Calculated properties

* CrTi2V2O8 (Pc, #7): r2SCAN+U enthalpy of formation -2.78 eV per atom
* W15Te6Se10S14 (P3, #143): HSE06+D3 enthalpy of formation -0.62 eV per atom
* CdGeSe3 (C2221): r2SCAN+rVV10 enthalpy of formation -0.46 eV per atom
* GdYC4 (Cmmm, #65): r2SCAN enthalpy of formation -0.31 eV per atom
* Sn2P2S6 (R-3): HSE06+D3 enthalpy of formation -0.36 eV per atom
* Cu2ZnTiTe4 (P-42m, #111): HSE06 enthalpy of formation -0.57 eV per atom
* FeGaRh2O6 (R3): r2SCAN+U enthalpy of formation -1.45 eV per atom
* Co2AlGe2 (P3m1, #156): r2SCAN+rVV10 enthalpy of formation -0.23 eV per atom
* Rb7Hf2Re3O12(BO3)4 (P3, #143): r2SCAN enthalpy of formation -2.42 eV per atom
* Y5C3 (R-3m, #166): r2SCAN enthalpy of formation -0.42 eV per atom
* Mg2InSbTe2 (Pmn21, #31): r2SCAN+rVV10 enthalpy of formation -0.72 eV per atom
* ThW6S8 (R-3, #148): r2SCAN enthalpy of formation -0.86 eV per atom
* Eu2Ag6Zn3In8 (R-3m): r2SCAN enthalpy of formation -0.22 eV per atom
* MgMo2N3 (P63/mmc, #194): r2SCAN enthalpy of formation -0.82 eV per atom
* NaInSb4 (Pnma, #62): r2SCAN enthalpy of formation -0.22 eV per atom
* AlHf7N8 (P3m1): r2SCAN enthalpy of formation -1.76 eV per atom
* YGaH2 (Cmcm, #63): r2SCAN+rVV10 enthalpy of formation -0.60 eV per atom
* Ni2Cu8Al (I4/mmm, #139): r2SCAN enthalpy of formation -0.11 eV per atom
* SnF3 (R-3c, #167): r2SCAN+rVV10 enthalpy of formation -2.45 eV per atom
* ZrNbN2 (R-3m, #166): r2SCAN enthalpy of formation -1.54 eV per atom
* RbZnBrCl2 (Pnma, #62): r2SCAN enthalpy of formation -1.65 eV per atom
* Li2CaN (P3m1, #156): r2SCAN enthalpy of formation -0.50 eV per atom
* Au4Be3 (I-43d, #220): r2SCAN enthalpy of formation 0.04 eV per atom
* Ca4Ta2O9 (P-3c1, #165): r2SCAN enthalpy of formation -3.33 eV per atom
* K2LiVSi2 (P-4m2, #115): LAK enthalpy of formation 0.09 eV per atom
* Mg3Al2N4 (P-3m1, #164): HSE06 enthalpy of formation -0.92 eV per atom
* Ba2TaO4 (I4/mmm): r2SCAN enthalpy of formation -3.05 eV per atom
* Zr4AlC4O (I4/m, #87): r2SCAN enthalpy of formation -1.16 eV per atom
* BaMg(TeO3)2 (Pnma, #62): PBE0 enthalpy of formation -1.85 eV per atom
* TlCuIn2Te4 (I-4, #82): r2SCAN enthalpy of formation -0.28 eV per atom
* InAl2BiSb2 (P3m1, #156): r2SCAN+rVV10 enthalpy of formation -0.13 eV per atom
* CoNiBe2 (I4/mmm, #139): r2SCAN enthalpy of formation -0.35 eV per atom